a-InGaZnO₄, O atom (bonded to 1 In, 1 Ga and 1 Zn; 2.61 Å from the defect) at an O vacancy holding two H (charge +2; as one H on metal and a hydroxyl; the missing O was bonded to 2 In, 1 Ga and 1 Zn; nearest metals In at 2.0 Å, Zn at 2.1 Å, Ga at 2.3 Å, In at 2.8 Å and Zn at 3.2 Å) / DFT-r2SCAN (remark: not checked against measurements; a learned potential made the glass; without the cell's charged background, about 0.2 eV higher per unit of positive charge; with the core hole its sign may differ) / initial-state contribution to the O 1s binding energy shift from the average over O atoms in the defect-free film: 0.03 eV / O 1s binding energy shift in the initial-state approximation, relative to the same atom without the defect: 0.64 eV